With r2SCAN, we obtain for an O atom (bonded to 2 Ga and 1 Zn; 2.72 Å from the defect) at an O vacancy holding two H (charge +2; as one H on metal and a hydroxyl; the missing O was bonded to 2 Ga and 1 Zn; nearest metals Ga at 1.8 Å, Ga at 1.9 Å, Zn at 3.2 Å, Ga at 3.4 Å and Ga at 3.5 Å) in amorphous Ga-Zn oxide (Ga:Zn = 2:1) (remark: such values missed their lab check; a learned potential made the glass) a quadrupole coupling C_Q of ¹⁷O of 4.85 MHz and a field-gradient asymmetry η of 0.63.

Calculations on an O atom (bonded to 1 In, 1 Ga and 1 Zn; 3.78 Å from the defect) at an O vacancy (charge 0; the missing O was bonded to 3 In; nearest metals In at 1.9 Å, In at 1.9 Å, In at 2.3 Å, Zn at 3.5 Å and Zn at 3.5 Å) in amorphous oxide with a metal composition of In:Ga:Zn = 3:1:2 with LAK on r2SCAN geometries (remark: such values missed their lab check; a learned potential made the glass) yield a quadrupole coupling C_Q of ¹⁷O of 3.61 MHz.

Calculations on an O atom (bonded to 4 Zn; 3.59 Å from the defect) (the higher in coupling of 2 such) at interstitial H (charge -1; as a hydroxyl; nearest metals Zn at 2.3 Å, Zn at 2.5 Å, Zn at 2.8 Å, Zn at 3.0 Å and Zn at 3.4 Å) in amorphous Ga-Zn mixed oxide with a molar Ga-to-Zn ratio of 1:5 with LAK on r2SCAN geometries (remark: such values missed their lab check; a learned potential made the glass; metals trap two of the electrons, and in HSE06 such forms are almost never as stable as charge +1; includes a lasting rearrangement of the glass) yield a quadrupole coupling C_Q of ¹⁷O of 2.28 MHz.

Calculations on an O atom (of a hydroxyl; neighbours Ga at 2.03 Å (which has 5 O), Ga at 2.05 Å (6 O), Ga at 2.28 Å (6 O); H at 0.978 Å; 0.98 Å from the defect) at interstitial H (charge +1; as a hydroxyl; nearest metals Ga at 2.4 Å, Ga at 2.5 Å, In at 2.7 Å, Ga at 2.9 Å and Ga at 3.0 Å) in amorphous oxide with a metal composition of In:Ga:Zn = 2:3:1 with LAK on r2SCAN geometries (remark: such values missed their lab check; a learned potential made the glass; the sign means little, as η is near 1) yield a quadrupole coupling C_Q of ¹⁷O of -6.31 MHz and a field-gradient asymmetry η of 0.81.

Calculations on an O atom (bonded to 3 Ga; 3.84 Å from the defect) at interstitial H (charge -1; as H on metal; nearest metals Ga at 1.5 Å, Ga at 2.5 Å, Ga at 2.8 Å, Ga at 3.0 Å and Ga at 3.2 Å) in Ga2O3 (amorphous) with LAK on r2SCAN geometries (remark: such values missed their lab check; a learned potential made the glass; usually not the lowest form at this charge; includes a lasting rearrangement of the glass) yield a quadrupole coupling C_Q of ¹⁷O of 5.46 MHz.

With HSE06 on r2SCAN geometries, we obtain for an O atom (bonded to 3 Ga; 3.37 Å from the defect) at an O vacancy (charge 0; the missing O was bonded to 3 Ga; nearest metals Ga at 1.5 Å, Ga at 2.0 Å, Ga at 2.1 Å, In at 3.5 Å and Ga at 3.7 Å) in amorphous In-Ga mixed oxide with a molar In-to-Ga ratio of 1:5 (remark: such values missed their lab check; a learned potential made the glass) a quadrupole coupling C_Q of ¹⁷O of 6.36 MHz.

With LAK on r2SCAN geometries, we obtain for an O atom (bonded to 2 Ga and 1 Zn; 3.16 Å from the defect) at an O vacancy holding two H (charge +2; as one H on metal and a hydroxyl; the missing O was bonded to 2 Ga and 1 Zn; nearest metals Ga at 1.9 Å, Ga at 1.9 Å, Ga at 3.5 Å, Zn at 3.8 Å and Ga at 3.8 Å) in amorphous Ga-Zn mixed oxide with a molar Ga-to-Zn ratio of 1:1 (remark: such values missed their lab check; a learned potential made the glass; includes a lasting rearrangement of the glass) a quadrupole coupling C_Q of ¹⁷O of 6.05 MHz.

With HSE06 on r2SCAN geometries, we obtain for an O atom (bonded to 3 In and 1 Zn; 3.89 Å from the defect) at interstitial H (charge -1; as a hydroxyl; nearest metals Zn at 2.4 Å, In at 2.5 Å, Zn at 2.8 Å, Zn at 2.8 Å and Zn at 2.9 Å) in amorphous In-Zn mixed oxide with a molar In-to-Zn ratio of 2:1 (remark: such values missed their lab check; a learned potential made the glass; it may ionize in a larger cell; metals trap two of the electrons, and in HSE06 such forms are almost never as stable as charge +1; includes a lasting rearrangement of the glass; the sign means little, as η is near 1) a quadrupole coupling C_Q of ¹⁷O of 1.90 MHz.

Calculations on an O atom (bonded to 4 In; to 3 In without the defect; 3.38 Å from the defect) at an O vacancy with one H 3.8 Å away (charge -1; as H on metal; the missing O was bonded to 3 In; the metals nearest to the vacant site are In at 1.8 Å, In at 1.9 Å, In at 2.2 Å, In at 3.5 Å and In at 3.5 Å) in In2O3 (amorphous) with HSE06 on r2SCAN geometries (remark: such values missed their lab check; a learned potential made the glass; it may ionize in a larger cell; metals trap two of the electrons, and in HSE06 such forms are almost never as stable as charge +1; the sign means little, as η is near 1) yield a quadrupole coupling C_Q of ¹⁷O of -2.45 MHz.

Calculations on an O atom (bonded to 2 In, 1 Ga and 1 Zn at 1.94 to 2.21 Å) in amorphous oxide with a metal composition of In:Ga:Zn = 3:1:1 (pristine, quenched model 5) with r2SCAN with semicore states (remark: such values missed their lab check; a learned potential made the glass; the sign means little, as η is near 1) yield a quadrupole coupling C_Q of ¹⁷O of 1.70 MHz.

Calculations on an O atom (bonded to 1 In and 3 Zn; 3.48 Å from the defect) at two interstitial H from a split H2 (charge 0; as one H on metal and a hydroxyl; the metals nearest to either H are Zn at 1.7 Å, In at 2.1 Å, Zn at 2.5 Å, Zn at 2.5 Å and In at 2.7 Å) in a-InGaZnO4 (cooling rate 270 K/ps) with r2SCAN (remark: such values missed their lab check; a learned potential made the glass) yield a quadrupole coupling C_Q of ¹⁷O of 1.50 MHz and a field-gradient asymmetry η of 0.56.

With HSE06 on r2SCAN geometries, we obtain for an O atom (bonded to 3 Ga; 3.74 Å from the defect) at interstitial H (charge +1; as a hydroxyl; nearest metals Ga at 2.4 Å, Ga at 2.4 Å, Ga at 2.8 Å, Zn at 3.0 Å and Ga at 3.1 Å) in amorphous oxide with a metal composition of In:Ga:Zn = 1:4:1 (remark: such values missed their lab check; a learned potential made the glass) a quadrupole coupling C_Q of ¹⁷O of 5.38 MHz.

With r2SCAN with semicore states, we obtain for an O atom (bonded to 3 In and 1 Zn at 2.04 to 2.28 Å) in amorphous In-Zn oxide (In:Zn = 5:1) (defect-free, quenched sample 7) (remark: such values missed their lab check; a learned potential made the glass; the sign means little, as η is near 1) a quadrupole coupling C_Q of ¹⁷O of -3.34 MHz.

Calculations on an O atom (neighbours Zn at 1.90 Å (which has 4 O), Zn at 1.96 Å (4 O), Zn at 1.97 Å (3 O), In at 2.19 Å (6 O); H at 2.14 Å; 2.02 Å from the defect) at an O vacancy with one H 3.1 Å away (charge -1; as H on metal; the missing O was bonded to 1 Ga and 2 Zn; the metals nearest to the vacant site are Zn at 1.6 Å, Ga at 1.6 Å, Zn at 2.2 Å, Zn at 2.6 Å and In at 3.3 Å) in amorphous oxide with a metal composition of In:Ga:Zn = 2:1:1 with LAK on r2SCAN geometries (remark: such values missed their lab check; a learned potential made the glass; the structure isn't a minimum in HSE06; it may ionize in a larger cell; metals trap two of the electrons, and in HSE06 such forms are almost never as stable as charge +1) yield a quadrupole coupling C_Q of ¹⁷O of 2.64 MHz and a field-gradient asymmetry η of 0.69.

Calculations on an O atom (bonded to 2 Ga and 1 Zn; 2.35 Å from the defect) at an O vacancy with one H 3.3 Å away (charge -1; as H on metal; the missing O was bonded to 2 Ga and 1 Zn; the metals nearest to the vacant site are In at 1.5 Å, Ga at 1.8 Å, Zn at 2.1 Å, In at 3.2 Å and Ga at 3.3 Å) in amorphous oxide with a metal composition of In:Ga:Zn = 1:2:1 with r2SCAN (remark: such values missed their lab check; a learned potential made the glass; metals trap two of the electrons, and in HSE06 such forms are almost never as stable as charge +1) yield a quadrupole coupling C_Q of ¹⁷O of 5.40 MHz and a field-gradient asymmetry η of 0.55.

Calculations on an O atom (bonded to 2 In and 2 Zn; to 1 In and 3 Zn without the defect; 2.64 Å from the defect) at an O vacancy holding two H (charge +2; as one H on metal and a hydroxyl; the missing O was bonded to 1 In and 2 Zn; nearest metals Zn at 1.9 Å, Zn at 2.0 Å, In at 2.2 Å, Zn at 2.7 Å and Zn at 3.1 Å) in amorphous oxide with a metal composition of In:Ga:Zn = 5:1:6 with HSE06 on r2SCAN geometries (remark: such values missed their lab check; a learned potential made the glass) yield a quadrupole coupling C_Q of ¹⁷O of 1.55 MHz.

Calculations on an O atom (bonded to 2 In and 2 Zn; 2.77 Å from the defect) at interstitial H (charge -1; as a hydroxyl; nearest metals Zn at 2.3 Å, Zn at 2.5 Å, Zn at 2.7 Å, In at 2.7 Å and In at 2.7 Å) in amorphous In-Zn mixed oxide with a molar In-to-Zn ratio of 1:3 with r2SCAN (remark: such values missed their lab check; a learned potential made the glass; it may ionize in a larger cell; metals trap two of the electrons, and in HSE06 such forms are almost never as stable as charge +1; the sign means little, as η is near 1) yield a quadrupole coupling C_Q of ¹⁷O of 2.88 MHz and a field-gradient asymmetry η of 0.93.

With LAK on r2SCAN geometries, we obtain for an O atom (bonded to 2 In and 1 Ga; to 2 In and 2 Ga without the defect; 3.47 Å from the defect) at an O vacancy (charge +2; the missing O was bonded to 1 In, 2 Ga and 1 Zn; nearest metals In at 2.3 Å, Zn at 2.4 Å, Ga at 2.6 Å, Ga at 2.7 Å and Ga at 3.1 Å) in amorphous In-Ga-Zn oxide (In:Ga:Zn = 3:2:1) (remark: such values missed their lab check; a learned potential made the glass) a quadrupole coupling C_Q of ¹⁷O of 3.94 MHz.

Calculations on an O atom (bonded to 1 In and 2 Ga; 2.56 Å from the defect) at interstitial H (charge -1; as H on metal; nearest metals Ga at 1.6 Å, In at 2.1 Å, Ga at 3.0 Å, Ga at 3.1 Å and Ga at 3.4 Å) in amorphous In-Ga oxide (In:Ga = 2:1) with LAK on r2SCAN geometries (remark: such values missed their lab check; a learned potential made the glass; usually not the lowest form at this charge) yield a quadrupole coupling C_Q of ¹⁷O of 4.31 MHz.

Calculations on an O atom (bonded to 1 In and 3 Zn; 3.34 Å from the defect) at interstitial H (charge -1; as a hydroxyl; nearest metals Ga at 2.5 Å, Zn at 2.7 Å, Ga at 2.8 Å, Zn at 2.9 Å and In at 2.9 Å) in amorphous oxide with a metal composition of In:Ga:Zn = 1:3:6 with HSE06 on r2SCAN geometries (remark: such values missed their lab check; a learned potential made the glass; metals trap two of the electrons, and in HSE06 such forms are almost never as stable as charge +1; includes a lasting rearrangement of the glass) yield a quadrupole coupling C_Q of ¹⁷O of -2.33 MHz.

With r2SCAN, we obtain for an O atom (bonded to 1 Ga and 3 Zn; 2.95 Å from the defect) at an O vacancy (charge 0; the missing O was bonded to 2 Ga and 1 Zn; nearest metals Zn at 1.5 Å, Ga at 1.9 Å, Ga at 2.4 Å, Zn at 3.2 Å and Zn at 3.4 Å) in amorphous Ga-Zn mixed oxide with a molar Ga-to-Zn ratio of 1:2 (remark: such values missed their lab check; a learned potential made the glass) a quadrupole coupling C_Q of ¹⁷O of -2.63 MHz and a field-gradient asymmetry η of 0.23.

Calculations on an O atom (bonded to 4 In; 2.23 Å from the defect) at interstitial H (charge -1; as H on metal; nearest metals Ga at 1.5 Å, In at 2.0 Å, In at 2.8 Å, Ga at 3.1 Å and In at 3.5 Å) in amorphous In-Ga oxide (In:Ga = 1:1) with HSE06 on r2SCAN geometries (remark: such values missed their lab check; a learned potential made the glass; usually not the lowest form at this charge) yield a quadrupole coupling C_Q of ¹⁷O of 2.17 MHz.

With LAK on r2SCAN geometries, we obtain for an O atom (bonded to 2 In and 2 Zn; 3.68 Å from the defect) at an O vacancy (charge +2; the missing O was bonded to 1 In and 3 Zn; nearest metals In at 1.9 Å, Zn at 2.2 Å, Zn at 2.6 Å, Zn at 3.0 Å and Zn at 3.3 Å) in amorphous In-Zn oxide (In:Zn = 1:1) (remark: such values missed their lab check; a learned potential made the glass; includes a lasting rearrangement of the glass) a quadrupole coupling C_Q of ¹⁷O of -1.45 MHz.

With HSE06 on r2SCAN geometries, we obtain for an O atom (bonded to 3 Ga; 3.05 Å from the defect) at an O vacancy holding two H (charge +2; as one H on metal and a hydroxyl; the missing O was bonded to 2 Ga and 1 Zn; nearest metals Ga at 1.8 Å, Ga at 2.1 Å, Zn at 2.5 Å, Ga at 2.9 Å and Ga at 3.1 Å) in amorphous Ga-Zn oxide (Ga:Zn = 5:1) (remark: such values missed their lab check; a learned potential made the glass) a quadrupole coupling C_Q of ¹⁷O of 6.39 MHz.

With r2SCAN, we obtain for an O atom (bonded to 1 Ga and 3 Zn; 2.76 Å from the defect) at an O vacancy (charge 0; the missing O was bonded to 1 In, 1 Ga and 1 Zn; nearest metals Ga at 1.4 Å, Zn at 1.6 Å, In at 2.1 Å, Zn at 3.3 Å and Zn at 3.4 Å) in amorphous In-Ga-Zn oxide (In:Ga:Zn = 5:1:3) (remark: such values missed their lab check; a learned potential made the glass) a quadrupole coupling C_Q of ¹⁷O of -3.51 MHz and a field-gradient asymmetry η of 0.56.

With HSE06 on r2SCAN geometries, we obtain for an O atom (bonded to 1 In and 3 Zn; 1.68 Å from the defect) at an O vacancy holding two H (charge +2; as one H on metal and a hydroxyl; the missing O was bonded to 1 In and 3 Zn; nearest metals Zn at 1.9 Å, Zn at 2.0 Å, In at 2.2 Å, Zn at 2.2 Å and Zn at 2.8 Å) in amorphous In-Zn oxide (In:Zn = 1:2) (remark: such values missed their lab check; a learned potential made the glass) a quadrupole coupling C_Q of ¹⁷O of -1.86 MHz.

Calculations on an O atom (bonded to 1 In, 1 Ga and 1 Zn; 3.01 Å from the defect) at an O vacancy with one H 3.1 Å away (charge -1; as H on metal; the missing O was bonded to 2 Ga and 1 Zn; the metals nearest to the vacant site are In at 1.8 Å, Zn at 2.1 Å, Ga at 2.7 Å, In at 3.0 Å and Ga at 3.1 Å) in amorphous oxide with a metal composition of In:Ga:Zn = 1:1:2 with r2SCAN (remark: such values missed their lab check; a learned potential made the glass; it may ionize in a larger cell; metals trap two of the electrons, and in HSE06 such forms are almost never as stable as charge +1) yield a quadrupole coupling C_Q of ¹⁷O of 4.20 MHz and a field-gradient asymmetry η of 0.64.

Calculations on an O atom (bonded to 4 In; 2.96 Å from the defect) at an O vacancy (charge +2; the missing O was bonded to 3 In and 1 Ga; nearest metals In at 2.2 Å, Ga at 2.2 Å, In at 2.3 Å, In at 2.5 Å and In at 3.3 Å) in amorphous In-Ga mixed oxide with a molar In-to-Ga ratio of 3:1 with r2SCAN (remark: such values missed their lab check; a learned potential made the glass; the structure isn't a minimum in HSE06) yield a quadrupole coupling C_Q of ¹⁷O of 2.91 MHz and a field-gradient asymmetry η of 0.80.

With LAK on r2SCAN geometries, we obtain for an O atom (bonded to 4 In; 3.00 Å from the defect) at interstitial H (charge -1; as H on metal; nearest metals Ga at 1.8 Å, In at 2.1 Å, In at 2.4 Å, In at 3.3 Å and Ga at 3.5 Å) in amorphous In-Ga mixed oxide with a molar In-to-Ga ratio of 1:2 (remark: such values missed their lab check; a learned potential made the glass; usually not the lowest form at this charge; includes a lasting rearrangement of the glass) a quadrupole coupling C_Q of ¹⁷O of 4.00 MHz.

Calculations on an O atom (bonded to 2 In and 1 Zn; 2.86 Å from the defect) at interstitial H (charge -1; as H on metal; nearest metals In at 1.9 Å, In at 2.0 Å, In at 3.0 Å, Zn at 3.5 Å and Zn at 3.6 Å) in amorphous oxide with a metal composition of In:Ga:Zn = 2:1:3 with LAK on r2SCAN geometries (remark: such values missed their lab check; a learned potential made the glass; usually not the lowest form at this charge; includes a lasting rearrangement of the glass) yield a quadrupole coupling C_Q of ¹⁷O of 4.28 MHz.

Calculations on an O atom (bonded to 3 In; 3.99 Å from the defect) at interstitial H (charge +1; as a hydroxyl; nearest metals In at 2.5 Å, In at 2.6 Å, In at 2.6 Å, In at 2.8 Å and In at 3.1 Å) in amorphous oxide with a metal composition of In:Ga:Zn = 10:1:1 with HSE06 on r2SCAN geometries (remark: such values missed their lab check; a learned potential made the glass; includes a lasting rearrangement of the glass) yield a quadrupole coupling C_Q of ¹⁷O of 3.29 MHz.

Calculations on an O atom (bonded to 4 Zn; 2.89 Å from the defect) at an O vacancy with one H 3.5 Å away (charge -1; as H on metal; the missing O was bonded to 1 In and 3 Zn; the metals nearest to the vacant site are In at 1.6 Å, Zn at 1.9 Å, Zn at 2.6 Å, Zn at 2.6 Å and Zn at 3.0 Å) in amorphous In-Zn oxide (In:Zn = 1:5) with HSE06 on r2SCAN geometries (remark: such values missed their lab check; a learned potential made the glass; metals trap two of the electrons, and in HSE06 such forms are almost never as stable as charge +1; includes a lasting rearrangement of the glass) yield a quadrupole coupling C_Q of ¹⁷O of -2.32 MHz.